DFT results

- orthorhombic TiVGe2Si2 in #22, (110) slab, d_slab = 4.1 Å: PET-MAD-S 1.6 (machine-learned potential) surface energy 1.30 J/m2
- monoclinic TaNbV2O10 in #6: DFT (PBE) (remark: doubtful) hole mass (harmonic mean over directions) 3.842 m_e
- fluorite-type Al2Cu in Fm-3m, (110) surface, 10.1 Å film: DFT (PBEsol) density of states within about 0.2 eV of the Fermi level 0.336 states/eV per atom
- trigonal HfZrNbN3 in #156, (11-20) slab, d_slab = 6.4 Å: DFT (PBE) mean distance to the nearest neighbour 2.129 Å, distance between the film's outermost nuclei 4.793 Å, shortest distance between two atoms 2.080 Å
- ilmenite NiTiO3 in R-3, (0001) surface, 13.6 Å film: DFT (PBEsol) surface energy 1.54 J/m2
- trigonal NiTeSe in #156: WC density of states within about 0.2 eV of the Fermi level 0.488 states/eV per atom, mean Fermi velocity 5.252 10⁵ m/s
- orthorhombic palladium disulfide, free-standing 2D crystal, layer count 2: r2SCAN meta-GGA electron affinity 4.66 eV
- Pt3Ni5Ge2Si2 in P3m1: MACE-MPA-0 (machine-learned potential) energy of formation -0.39 eV/atom
- 3R-tungsten disulfide in #160, free-standing 2D crystal, number of layers: 1: PBE+D3(BJ) energy of formation -0.85 eV/atom
- hexagonal perovskite rubidium nickel chloride, V_{Cl}^0 center, 30-atom supercell, referenced to the pure elements: MACE-MPA-0+D3(BJ) (machine-learned potential) defect formation energy 1.98 eV
- monoclinic Hf3GeSi2N8 in #6: DFT (PBEsol) hole mass (harmonic mean over directions) 1.667 m_e
- rhombohedral MgCd4Se5 in #160, (11-20) slab, d_slab = 4.4 Å: PBEsol+D3 (remark: doubtful: it includes the strain energy of another functional's geometry) surface energy 0.49 J/m2
- tetragonal SnGeO4 in #119: HSE06@PBE theoretical smallest direct gap 3.701 eV
- graphite (carbon) in #194, free-standing 2D crystal, layer count 3: rev-vdW-DF2 cleavage energy 0.39 J/m2
- BaSrTe4O12 in Amm2: MACE-MPA-0 (machine-learned potential) volume 15.4 Å³/atom
- monoclinic Sn2Ge5C in #6: PET-OMAD-S (machine-learned potential) volume 22.6 Å³/atom
- YNbPd, (110)-oriented slab, around 9 angstroms thick, outermost palladium swapped out for silver: DFT (PBEsol) theoretical band gap 0.00 eV
- monoclinic BiSb3SeTe5 in #8: PBE+D3(BJ) mean spacing of the layers 9.913 Å
- tetragonal diplatinum silicide, (100) slab, d_slab = 3.9 Å: DFT (PBE) work function 5.44 eV; vs expt.: Pt2Si (I4/mmm): work function 5.6 eV (approximate mid-value of reported values)
- GaAl3O6 in R-3, (11-20) surface, 7.3 Å film: PBE0@PBE ionization energy 9.04 eV
- TaNbC2 in P4/mmm, (110) surface, 8.9 Å film: PW91 work function 3.59 eV
- orthorhombic ZrNiGe2 in #31, (100) slab, d_slab = 3.9 Å: DFT (PBE) theoretical band gap 0.00 eV
- AuSn2Sb2 in Aea2, (100) surface, 13.1 Å film: r2SCAN+SOC (remark: doubtful: it includes the strain energy of another functional's geometry) surface energy -0.03 J/m2
- hexagonal InGaS2 in #186, Si_{Ga} center, doped with 12.5% silicon and biaxially strained by +1.5% in the (0001) plane: DFT-LDA (remark: doubtful) net spin moment of the cell 0.251 μB, largest spin moment on one atom 0.019 μB
- galena (lead sulfide), V_{Pb}^0 center, 32-atom supercell: DFT (PBE) theoretical widest gap near the Fermi level 0.304 eV, theoretical gap between filled and empty levels 0.000 eV; vs expt.: undoped PbS (cubic, Fm-3m): band gap 0.41 eV (298 K)
- HfTiS2Se2, free-standing 2D crystal: DFT (PBE) lattice constant a 3.601 Å, lattice constant b 6.229 Å, height between the outermost atoms 3.028 Å
- Mg4SnSiO8 in F-43m: DFT (PBEsol) volume 10.4 Å³/atom
- InGaPAs in R3m, (11-20) surface, 6.2 Å film: DFT (PBE) surface energy 0.51 J/m2
- BaFI, sheet: DFT (PBEsol) electron affinity 2.63 eV
- Na6HgSb in P-6m2, In substituting for Sb, 1 in 6: DFT (PBEsol) density of states within about 0.4 eV of the Fermi level 0.374 states/eV per atom
- orthorhombic PdPtSi2 in #31: DFT (PBE) lowest optical phonon at the zone centre (negative if imaginary) 53.94 cm⁻¹
- wurtzite cadmium selenide in #186, (10-10) slab, d_slab = 11.4 Å: HSE06 hybrid DFT theoretical band gap 2.03 eV; vs expt.: bulk CdSe (P63mc): band gap 1.7 eV (bulk)